La$_{3}$Ca$_{2}$Ge$_{3}$ (P6$_{3}$/mcm) | r²SCAN | ρ 5.05 g/cm^3 | density of states at the Fermi level 0.15 per eV per atom
CsClF2 (R-3m) | r²SCAN | high-frequency dielectric constant ε$_{∞}$ (r2SCAN) 2.40